Relaxed structures from a DFT study of interstitial O near the interface of amorphous HfO2 on amorphous InGa3Zn2O8

They can include metastable forms and reference structures, such as a clean host or a free molecule. Learned potentials proposed many of the starting structures, and made any amorphous part.

A periodic cell (Ga30Hf40In10O161Zn20, charge +2), relaxed in r2SCAN:
261
Lattice="11 0 0 0 11 0 0 0 25.96" pbc="T T T"
O 6.231 8.456 0.016
Ga 0.851 4.815 0.178
O 0.76 1.303 0.342
Ga 1.782 9.378 0.543
O 4.264 0.003 0.66
O 4.506 5.747 0.762
In 9.867 2.158 0.898
O 10.283 5.86 0.948
O 0.412 8.151 0.889
O 3.409 8.457 0.907
Zn 4.755 1.887 0.964
O 7.725 9.932 1.313
O 8.487 3.639 1.493
Zn 7.303 0.83 1.682
O 1.823 5.486 1.675
O 7.166 5.932 1.741
Zn 7.039 8.013 1.766
In 9.815 9.748 1.82
O 1.058 10.398 1.96
Zn 5.702 4.616 2.06
Ga 4.478 9.781 2.075
Ga 1.436 1.31 2.158
O 3.164 2.068 2.2
O 6.174 2.629 2.172
Ga 0.502 6.756 2.261
O 9.309 0.836 2.446
O 0.471 2.981 2.368
O 8.975 7.789 2.443
In 3.457 6.786 2.452
Ga 8.842 5.814 2.648
Zn 2.688 3.886 2.687
O 8.65 3.839 2.872
O 5.212 8.104 2.869
O 5.779 0.083 2.973
O 1.688 7.85 3.158
O 4.27 4.944 3.403
O 10.575 5.75 3.539
O 3.352 10.177 3.489
Zn 4.036 1.022 3.72
Ga 1.512 9.667 3.735
Zn 7.285 2.65 3.779
Ga 0.211 4.052 3.887
O 10.285 9.676 3.992
O 1.173 0.775 4.08
O 8.186 6.136 4.426
In 10.074 0.824 4.48
O 1.932 4.277 4.533
Ga 6.689 10.652 4.49
In 9.004 8.066 4.594
Ga 5.389 7.875 4.728
O 7.036 8.903 4.76
O 7.973 1.009 4.916
O 3.447 6.938 4.884
O 10.24 2.976 5.026
O 6.556 3.568 5.235
Ga 3.485 5.088 5.178
O 3.669 1.965 5.295
Ga 7.186 5.214 5.604
O 1.617 9.35 5.599
O 5.82 6.415 5.736
O 5.851 0.271 6.005
In 1.88 1.237 6.036
Ga 2.741 8.051 6.152
Zn 4.979 2.914 6.266
O 4.555 8.711 6.376
O 10.78 0.343 6.549
O 9.739 7.945 6.519
Zn 0.03 9.345 6.712
Ga 7.43 1.146 6.782
Ga 10.419 3.412 6.8
O 4.002 4.543 6.881
Ga 4.724 10.4 7.139
O 1.023 2.652 7.326
O 7.917 5.215 7.32
O 10.523 5.16 7.288
O 3.017 0.033 7.42
Zn 5.637 7.25 7.428
O 9.04 2.331 7.55
O 6.263 2.329 7.628
Ga 9.119 6.626 7.64
O 2.019 7.449 7.727
O 8.282 10.776 7.773
Ga 9.903 0.648 8.197
O 7.387 7.666 8.225
Zn 0.929 5.878 8.269
In 7.673 3.627 8.697
O 0.392 9.835 8.673
O 5.752 10.443 8.661
Ga 4.176 4.679 8.816
O 4.539 6.671 8.907
Ga 7.447 9.432 8.851
Ga 2.191 10.343 8.922
Zn 1.76 2.647 9.021
Zn 5.444 1.566 9.224
O 3.773 2.85 9.163
O 10.198 6.899 9.227
Ga 2.846 7.399 9.458
O 5.987 4.628 9.615
O 2.371 5.459 9.589
O 3.459 9.188 9.596
O 1.944 0.781 9.991
O 9.899 1.028 10.024
Ga 10.717 8.686 10.009
O 7.157 2.045 10.099
O 8.945 9.344 10.109
In 6.322 6.651 10.192
O 8.854 4.161 10.451
O 6.432 8.835 10.481
O 1.341 7.834 10.601
Ga 4.888 9.908 10.637
Ga 9.555 5.87 10.693
O 4.834 0.737 10.819
O 1.166 3.146 10.769
Ga 8.309 0.925 11.012
Zn 0.468 0.427 11.132
In 3.271 2.022 11.242
O 8.148 6.869 11.196
Ga 1.851 4.824 11.415
Zn 7.226 3.482 11.568
O 3.559 4.058 11.672
O 10.977 5.311 11.687
Ga 7.973 8.811 11.674
O 0.059 9.59 11.847
O 5.07 6.731 11.88
In 10.28 3.14 12.022
O 7.701 10.67 12.205
O 4.588 9.451 12.398
O 8.339 2.1 12.493
Ga 4.737 5.094 12.536
Ga 1.124 8.036 12.492
O 10.963 1.279 12.801
O 2.104 6.317 12.816
O 2.803 0.917 12.935
O 6.247 4.165 12.974
Zn 5.703 8.084 13.181
O 1.277 3.697 13.335
O 10.58 7.394 13.402
O 7.604 8.252 13.379
Zn 10.356 10.403 13.46
Zn 3.447 10.217 13.64
O 9.699 4.188 13.807
Hf 0.249 5.502 13.875
O 2.118 8.626 14.029
Hf 7.398 0.802 14.085
Hf 1.535 1.909 14.114
O 4.3 5.248 14.378
Zn 8.94 7.442 14.55
O 5.711 2.026 14.689
Hf 3.172 6.923 14.706
O 8.911 10.663 14.724
O 4.922 7.954 14.94
Hf 5.746 4.018 15.042
O 0.544 10.816 15.027
O 6.113 10.609 15.249
O 8.444 2.126 15.323
O 1.661 5.667 15.361
O 3.005 2.417 15.495
O 3.296 10.56 15.531
O 7.339 5.057 15.592
O 10.071 5.94 15.611
O 0.359 2.213 15.749
Hf 9.139 4.066 15.812
Hf 9.927 0.843 16.093
Hf 4.593 0.985 16.104
O 7.948 7.866 16.148
Hf 1.545 9.462 16.156
Hf 6.166 8.866 16.414
O 2.696 7.683 16.583
O 10.988 8.098 16.685
O 5.402 3.945 17.02
Hf 1.822 2.985 17.147
O 10.963 4.123 17.059
Hf 0.691 6.202 17.083
O 5.467 7.184 17.526
O 10.146 10.371 17.473
O 5.95 1.202 17.59
O 8.438 4.268 17.723
Hf 9.14 8.485 17.734
Hf 6.857 5.631 17.788
O 9.512 1.828 17.859
O 3.497 1.868 17.883
O 4.942 9.717 17.901
O 7.501 9.701 17.869
O 2.146 10.072 17.895
O 2.196 4.821 18.004
Hf 3.683 8.085 18.417
O 1.042 1.759 18.545
O 8.241 6.845 18.676
Hf 5.28 2.837 18.782
Hf 10.055 3.645 18.894
O 10.758 5.759 18.907
O 1.664 7.495 18.974
Hf 10.08 0.41 19.226
Hf 6.419 10.936 19.199
Hf 2.685 0.484 19.305
O 6.085 4.767 19.411
O 10.145 8.428 19.531
O 3.858 6.461 19.668
O 6.926 2.086 19.769
Hf 1.79 5.599 19.913
O 4.642 0.922 19.977
O 3.263 9.41 20.079
O 8.372 10.79 20.094
O 0.776 10.788 20.181
O 0.745 3.877 20.3
O 8.877 4.531 20.283
O 9.856 2.075 20.422
O 4.197 3.433 20.418
Hf 9.473 6.503 20.45
Hf 0.977 8.763 20.506
O 6.144 9.725 20.895
O 2.382 1.584 21.111
Hf 4.777 5.311 21.163
Hf 7.629 3.239 21.254
O 0.425 6.769 21.264
O 8.052 7.662 21.32
Hf 0.567 2.245 21.484
O 2.693 5.58 21.73
Hf 4.385 9.021 21.847
Hf 8.101 9.609 21.778
O 10.286 9.426 21.915
Hf 4.226 1.985 21.966
O 6.664 4.886 21.979
O 5.304 7.154 22.027
O 2.296 8.417 22.132
O 6.241 2.122 22.48
O 9.157 5.739 22.52
O 4.238 10.938 22.499
O 8.753 2.745 22.868
O 4.27 3.961 22.89
Hf 7.239 6.665 22.972
O 0.547 3.456 23.067
Hf 1.645 6.748 23.068
O 0.442 0.921 23.209
O 8.678 10.74 23.441
O 7.157 8.72 23.459
Hf 10.676 10.131 23.71
Hf 9.708 4.303 23.785
O 3.22 1.706 23.986
O 0.37 8.191 23.973
O 4.269 8.896 23.999
Hf 7.097 2.183 24.355
O 3.111 6.337 24.404
O 0.309 5.763 24.5
O 5.809 5.952 24.51
Hf 3.944 10.83 24.534
Hf 1.344 2.174 24.598
O 6.057 0.299 24.666
Hf 4.169 4.476 24.772
O 8.417 6.713 24.794
O 8.005 3.959 24.885
O 1.928 10.281 24.929
Hf 7.511 9.951 25.107
O 5.448 2.993 25.413
Hf 10.197 7.34 25.368
Hf 4.629 7.444 25.355
O 10.7 3.451 25.46
O 2.35 3.819 25.465
O 9.609 9.427 25.47
O 8.205 1.18 25.802
Zn 7.303 5.448 25.849

A periodic cell (Ga30Hf40In10O161Zn20, charge +2), relaxed in r2SCAN:
261
Lattice="11 0 0 0 11 0 0 0 25.96" pbc="T T T"
O 6.195 8.434 0.011
Ga 0.852 4.862 0.162
O 0.684 1.51 0.532
Ga 1.78 9.32 0.496
O 4.251 10.972 0.687
O 4.481 5.707 0.762
O 0.323 8.213 0.883
O 3.386 8.413 0.887
Zn 4.816 1.862 0.975
In 9.63 2.427 0.983
O 10.2 5.877 0.983
O 7.699 9.961 1.287
O 1.744 5.643 1.589
Zn 7.27 0.815 1.707
O 7.136 5.818 1.662
Zn 7.019 7.952 1.735
In 9.771 9.775 1.789
O 1.156 10.337 1.933
Zn 5.669 4.559 2.044
Ga 1.64 1.121 2.066
O 6.253 2.604 2.144
Ga 4.488 9.694 2.062
Ga 0.468 6.856 2.229
O 3.32 1.927 2.297
O 8.892 7.773 2.329
O 9.384 0.882 2.426
O 0.281 3.748 2.434
In 3.425 6.659 2.445
O 8.855 3.737 2.487
Ga 8.845 5.656 2.481
O 5.238 8.027 2.814
O 1.067 2.789 2.963
O 5.834 10.984 2.995
O 1.728 7.845 3.14
O 4.316 4.875 3.508
O 3.413 10.067 3.536
Zn 7.555 2.867 3.621
Zn 3.002 3.371 3.593
O 10.529 6.112 3.676
Ga 1.534 9.617 3.736
Zn 4.211 0.817 3.84
O 10.311 9.618 3.92
O 1.23 0.654 4.088
Ga 0.263 4.579 4.338
O 8.101 6.001 4.264
In 10.136 0.808 4.437
In 9.09 7.888 4.464
Ga 6.82 10.594 4.486
Ga 5.432 7.874 4.685
O 2.02 4.614 4.815
O 3.532 7.087 4.832
O 7.097 8.825 4.762
O 8.073 0.952 4.92
O 10.341 3.127 5.021
O 3.601 2.081 5.146
O 6.631 3.478 5.147
Ga 3.76 5.319 5.323
Ga 7.196 5.145 5.557
O 1.63 9.373 5.624
O 5.773 6.329 5.692
O 5.838 0.295 5.911
In 1.887 1.132 6.045
Zn 5.035 2.87 6.2
Ga 2.807 8.126 6.167
O 9.749 7.892 6.432
O 4.641 8.699 6.409
O 10.789 0.329 6.516
Ga 7.481 1.147 6.737
Zn 10.992 9.318 6.67
Ga 10.464 3.366 6.839
O 4.147 4.509 6.93
Ga 4.815 10.391 7.134
O 10.605 5.16 7.167
O 1.067 2.582 7.328
O 7.957 5.187 7.264
O 3.096 0.031 7.401
Zn 5.696 7.214 7.411
O 9.078 2.312 7.548
O 6.301 2.305 7.584
Ga 9.134 6.621 7.606
O 2.098 7.419 7.698
O 8.315 10.753 7.731
Ga 9.926 0.613 8.191
Zn 0.968 5.872 8.235
O 7.432 7.647 8.191
O 0.43 9.818 8.627
O 5.826 10.448 8.638
In 7.691 3.609 8.679
Ga 7.484 9.416 8.832
Ga 4.229 4.652 8.857
O 4.59 6.647 8.902
Ga 2.235 10.328 8.904
Zn 1.806 2.633 9.025
Zn 5.479 1.541 9.209
O 3.809 2.832 9.171
O 10.24 6.87 9.174
Ga 2.89 7.379 9.449
O 6.038 4.609 9.642
O 2.398 5.448 9.58
O 3.51 9.172 9.56
O 1.978 0.757 9.978
O 9.925 0.998 10.011
Ga 10.757 8.684 9.989
O 7.191 2.038 10.075
O 8.981 9.316 10.078
In 6.349 6.641 10.209
O 8.889 4.152 10.418
O 6.461 8.825 10.461
O 1.373 7.836 10.58
Ga 9.589 5.858 10.658
Ga 4.912 9.888 10.658
O 4.866 0.711 10.813
O 1.175 3.131 10.758
Ga 8.333 0.93 11.005
Zn 0.501 0.431 11.128
In 3.316 1.998 11.242
O 8.191 6.864 11.162
Ga 1.864 4.802 11.416
Zn 7.229 3.481 11.546
O 3.578 4.045 11.659
O 10.996 5.311 11.675
Ga 8.002 8.805 11.659
O 0.083 9.586 11.831
O 5.082 6.717 11.873
In 10.287 3.141 12.021
O 7.741 10.66 12.189
O 4.582 9.413 12.395
O 8.345 2.104 12.485
Ga 4.744 5.086 12.536
Ga 1.143 8.032 12.482
O 10.97 1.275 12.79
O 2.118 6.314 12.81
O 2.808 0.912 12.932
O 6.258 4.16 12.97
Zn 5.72 8.068 13.188
O 1.285 3.7 13.322
O 10.597 7.397 13.391
O 7.62 8.228 13.351
Zn 10.364 10.401 13.449
Zn 3.462 10.205 13.638
O 9.707 4.191 13.803
Hf 0.254 5.508 13.869
O 2.122 8.621 14.03
Hf 7.404 0.804 14.08
Hf 1.54 1.91 14.107
O 4.3 5.244 14.374
Zn 8.943 7.446 14.542
O 5.712 2.028 14.682
Hf 3.176 6.923 14.709
O 8.917 10.671 14.717
O 4.922 7.949 14.944
Hf 5.748 4.018 15.038
O 0.54 10.817 15.026
O 6.115 10.612 15.248
O 8.441 2.131 15.323
O 1.658 5.668 15.365
O 3.005 2.426 15.484
O 3.297 10.561 15.528
O 7.333 5.064 15.594
O 10.066 5.949 15.603
O 0.359 2.217 15.742
Hf 9.134 4.078 15.808
Hf 9.924 0.848 16.095
Hf 4.582 0.994 16.091
O 7.942 7.894 16.133
Hf 1.547 9.466 16.15
Hf 6.155 8.864 16.42
O 2.695 7.685 16.589
O 10.982 8.109 16.685
O 5.394 3.946 17.019
Hf 1.809 2.998 17.139
O 10.946 4.13 17.057
Hf 0.675 6.21 17.08
O 5.465 7.177 17.531
O 10.118 10.381 17.481
O 5.919 1.204 17.591
O 8.43 4.267 17.721
Hf 9.122 8.495 17.723
Hf 6.837 5.616 17.798
O 9.497 1.833 17.866
O 3.471 1.875 17.874
O 4.928 9.703 17.924
O 7.481 9.704 17.879
O 2.119 10.104 17.888
O 2.172 4.825 18.013
Hf 3.675 8.07 18.425
O 1.022 1.798 18.554
O 8.225 6.848 18.667
Hf 5.246 2.84 18.783
Hf 10.043 3.647 18.898
O 10.739 5.764 18.909
O 1.64 7.505 18.971
Hf 10.035 0.415 19.238
Hf 6.373 10.933 19.191
Hf 2.639 0.508 19.303
O 6.076 4.748 19.427
O 10.118 8.437 19.529
O 3.827 6.452 19.667
O 6.885 2.088 19.772
Hf 1.761 5.613 19.919
O 4.593 0.936 19.981
O 3.223 9.414 20.083
O 8.323 10.801 20.099
O 0.738 10.79 20.176
O 0.709 3.897 20.338
O 8.85 4.535 20.279
O 9.834 2.079 20.442
O 4.146 3.447 20.412
Hf 9.44 6.515 20.438
Hf 0.951 8.77 20.488
O 6.09 9.74 20.902
O 2.328 1.588 21.137
Hf 7.57 3.27 21.238
Hf 4.716 5.322 21.17
O 0.384 6.795 21.268
O 8.008 7.682 21.305
Hf 0.527 2.276 21.522
O 2.64 5.602 21.746
Hf 8.037 9.633 21.777
Hf 4.33 9.045 21.852
O 10.211 9.447 21.92
Hf 4.18 2.006 21.966
O 6.61 4.907 21.985
O 5.247 7.179 22.026
O 2.246 8.445 22.144
O 6.194 2.138 22.479
O 9.112 5.748 22.508
O 4.201 10.961 22.52
O 8.674 2.801 22.886
O 4.214 3.959 22.887
Hf 7.192 6.689 22.935
O 0.482 3.465 23.129
Hf 1.597 6.772 23.065
O 0.362 0.945 23.259
O 8.592 10.781 23.447
O 7.096 8.73 23.457
Hf 10.592 10.148 23.702
Hf 9.659 4.335 23.804
O 3.149 1.726 24.021
O 0.337 8.228 24.01
O 4.195 8.921 24.023
Hf 7.074 2.196 24.352
O 3.054 6.336 24.414
O 0.252 5.801 24.515
O 5.742 5.945 24.474
Hf 3.906 10.869 24.546
O 6.023 0.331 24.692
Hf 1.266 2.163 24.676
Hf 4.105 4.456 24.767
O 8.369 6.695 24.758
O 8.034 3.92 25.022
O 1.873 10.39 24.985
Hf 7.447 9.947 25.109
Hf 4.576 7.441 25.334
O 5.415 3 25.406
Hf 10.12 7.356 25.371
O 9.528 9.428 25.436
O 10.643 3.507 25.51
O 2.294 3.822 25.455
Zn 7.18 5.457 25.764
O 8.17 1.27 25.857

A periodic cell (Ga30Hf40In10O161Zn20), relaxed in r2SCAN:
261
Lattice="11 0 0 0 11 0 0 0 25.96" pbc="T T T"
O 6.237 8.461 0.007
Ga 0.885 4.849 0.173
O 0.581 1.28 0.327
Ga 1.824 9.392 0.545
O 4.316 10.984 0.645
O 4.524 5.747 0.712
Zn 4.7 1.887 0.929
O 10.355 5.904 0.908
O 0.402 8.21 0.889
O 3.441 8.466 0.881
In 9.76 2.344 0.974
O 7.89 9.803 1.25
Zn 7.478 0.66 1.736
O 1.852 5.535 1.656
O 7.156 5.901 1.711
Zn 7.073 7.966 1.752
In 9.909 9.704 1.881
O 3 2.062 2.042
O 1.121 10.391 1.978
Ga 1.319 1.313 2.121
Ga 4.574 9.815 2.088
O 7.683 3.246 2.207
Zn 5.748 4.537 2.187
O 9.025 3.86 2.282
Ga 0.539 6.8 2.272
O 9.43 0.814 2.423
O 0.514 3.036 2.364
In 3.497 6.786 2.402
O 9.024 7.707 2.429
Ga 8.892 5.747 2.541
O 5.451 2.561 2.596
Zn 2.672 3.869 2.664
O 5.22 8.096 2.871
O 6.015 10.953 2.883
O 1.765 7.914 3.117
O 4.226 4.999 3.399
O 10.618 5.783 3.535
O 3.496 10.325 3.499
Zn 4.118 1.309 3.576
Ga 1.707 9.738 3.728
Zn 7.006 2.482 3.831
Ga 0.197 4.064 3.889
O 10.149 9.653 4.05
O 1.152 0.743 4.077
O 8.194 5.98 4.338
In 10.05 0.798 4.493
O 1.926 4.257 4.535
Ga 6.718 10.552 4.51
In 8.989 7.939 4.567
Ga 5.36 7.823 4.736
O 7.03 8.801 4.805
O 7.958 0.957 4.925
O 3.44 6.942 4.912
O 10.215 2.975 5.006
Ga 3.461 5.086 5.173
O 3.664 1.965 5.297
O 6.51 3.526 5.29
Ga 7.195 5.151 5.582
O 1.633 9.344 5.572
O 5.843 6.374 5.733
O 5.838 0.225 5.973
In 1.889 1.233 6.013
Ga 2.735 8.043 6.182
Zn 4.932 2.912 6.326
O 4.551 8.679 6.394
O 10.778 0.33 6.545
O 9.742 7.884 6.493
Zn 10.987 9.34 6.625
Ga 7.407 1.106 6.782
Ga 10.403 3.387 6.788
O 3.961 4.561 6.89
Ga 4.716 10.379 7.129
O 1.011 2.634 7.309
O 10.521 5.131 7.297
O 7.922 5.182 7.306
O 3.007 0.013 7.406
Zn 5.646 7.212 7.425
O 6.257 2.281 7.631
O 9.039 2.303 7.551
Ga 9.111 6.597 7.645
O 1.992 7.443 7.74
O 8.283 10.743 7.771
Ga 9.9 0.616 8.2
O 7.388 7.636 8.237
Zn 0.916 5.863 8.284
O 0.362 9.822 8.646
O 5.756 10.395 8.632
In 7.654 3.591 8.687
Ga 4.156 4.677 8.821
O 4.525 6.666 8.906
Ga 7.424 9.41 8.857
Ga 2.165 10.334 8.903
Zn 1.737 2.655 9.011
O 3.735 2.862 9.149
Zn 5.444 1.509 9.225
O 10.193 6.888 9.224
Ga 2.832 7.397 9.467
O 5.977 4.618 9.595
O 2.353 5.467 9.612
O 3.436 9.184 9.584
O 1.918 0.776 9.97
O 9.892 1.006 10.03
Ga 10.7 8.688 10.002
O 7.162 2.041 10.109
O 8.927 9.328 10.124
In 6.312 6.636 10.195
O 8.85 4.154 10.446
O 6.412 8.825 10.492
O 1.319 7.843 10.604
Ga 9.543 5.863 10.69
Ga 4.848 9.879 10.679
O 4.811 0.701 10.817
O 1.126 3.144 10.762
Ga 8.3 0.92 11.018
Zn 0.465 0.44 11.143
In 3.276 2 11.206
O 8.137 6.854 11.192
Ga 1.837 4.806 11.427
Zn 7.218 3.464 11.561
O 3.539 4.028 11.682
O 10.966 5.32 11.694
Ga 7.944 8.799 11.69
O 5.068 6.683 11.875
O 0.06 9.605 11.855
In 10.262 3.142 12.018
O 7.683 10.672 12.214
O 4.499 9.356 12.391
O 8.344 2.094 12.508
Ga 4.73 5.06 12.53
Ga 1.122 8.048 12.494
O 10.964 1.29 12.819
O 2.1 6.326 12.815
O 2.791 0.935 12.926
O 6.239 4.132 12.98
Zn 5.687 8.057 13.192
O 1.282 3.721 13.332
O 10.579 7.408 13.404
O 7.588 8.242 13.386
Zn 10.356 10.405 13.467
Zn 3.448 10.224 13.631
O 9.701 4.194 13.81
Hf 0.242 5.521 13.873
Hf 7.404 0.805 14.083
Hf 1.547 1.937 14.102
O 2.096 8.622 14.054
O 4.292 5.238 14.376
Zn 8.918 7.449 14.534
O 5.716 2.023 14.701
Hf 3.174 6.927 14.699
O 8.91 10.671 14.733
Hf 5.738 4.016 15.044
O 4.915 7.941 14.968
O 0.527 10.802 15.043
O 8.454 2.134 15.334
O 6.114 10.612 15.258
O 1.659 5.673 15.36
O 3.018 2.431 15.497
O 3.295 10.573 15.526
O 7.331 5.061 15.591
O 10.071 5.95 15.615
O 0.382 2.201 15.755
Hf 9.136 4.08 15.809
Hf 9.931 0.848 16.099
Hf 4.598 0.98 16.11
Hf 1.56 9.465 16.147
O 7.951 7.875 16.155
Hf 6.168 8.861 16.412
O 2.7 7.676 16.59
O 10.992 8.111 16.694
O 5.404 3.943 17.026
Hf 1.826 2.986 17.149
O 10.965 4.123 17.055
Hf 0.692 6.212 17.076
O 5.481 7.186 17.544
O 10.123 10.383 17.491
O 5.956 1.208 17.599
O 8.441 4.271 17.719
Hf 9.137 8.493 17.734
Hf 6.856 5.631 17.793
O 9.518 1.837 17.873
O 3.498 1.872 17.889
O 4.939 9.719 17.899
O 7.494 9.7 17.884
O 2.136 10.101 17.889
O 2.197 4.821 18.003
Hf 3.694 8.078 18.418
O 1.038 1.774 18.56
O 8.245 6.845 18.674
Hf 5.285 2.839 18.793
Hf 10.06 3.65 18.894
O 10.76 5.763 18.899
O 1.665 7.504 18.965
Hf 10.09 0.424 19.238
Hf 6.421 10.94 19.202
Hf 2.687 0.492 19.315
O 6.082 4.771 19.41
O 10.148 8.43 19.529
O 3.852 6.464 19.671
O 6.93 2.09 19.784
Hf 1.798 5.614 19.908
O 4.644 0.928 19.979
O 3.27 9.425 20.067
O 8.38 10.799 20.098
O 0.782 10.788 20.189
O 0.74 3.897 20.308
O 8.865 4.529 20.265
O 4.203 3.436 20.429
Hf 9.477 6.502 20.439
O 9.856 2.085 20.453
Hf 0.981 8.762 20.491
O 6.152 9.738 20.908
O 2.381 1.605 21.121
Hf 4.766 5.319 21.166
Hf 7.637 3.24 21.273
O 0.43 6.779 21.255
O 8.057 7.671 21.301
Hf 0.571 2.28 21.509
O 2.683 5.558 21.727
Hf 4.383 9.034 21.842
Hf 8.111 9.621 21.781
O 10.28 9.418 21.917
Hf 4.225 2.007 21.991
O 6.664 4.888 21.974
O 5.311 7.168 22.012
O 2.313 8.415 22.104
O 6.243 2.132 22.498
O 9.162 5.723 22.477
O 4.237 10.954 22.497
O 8.722 2.795 22.926
O 4.279 3.966 22.909
Hf 7.257 6.661 22.943
O 0.505 3.458 23.107
Hf 1.667 6.743 23.051
O 0.453 0.928 23.206
O 8.673 10.784 23.424
O 7.207 8.697 23.469
Hf 10.689 10.134 23.699
Hf 9.687 4.359 23.846
O 3.209 1.713 24.015
O 0.442 8.212 23.973
O 4.272 8.907 23.983
Hf 7.114 2.176 24.386
O 3.131 6.334 24.383
O 0.336 5.779 24.465
O 5.832 5.962 24.472
Hf 3.964 10.845 24.536
Hf 1.299 2.157 24.645
O 6.092 0.298 24.654
O 8.487 6.591 24.747
Hf 4.167 4.476 24.794
O 1.952 10.327 24.949
O 8.066 3.904 25.048
Hf 7.541 9.93 25.102
Hf 4.644 7.449 25.339
Hf 10.227 7.355 25.339
O 5.475 3.003 25.444
O 9.612 9.38 25.35
O 10.711 3.497 25.495
O 2.347 3.817 25.459
Zn 7.233 5.444 25.825
O 8.187 1.217 25.89
